Within rev-vdW-DF2, Mo(NH2)Cp adsorbed on Mo/N-terminated β-Mo2N(001) is found to have a r(Mo–N) within the adsorbate of 2.09 Å.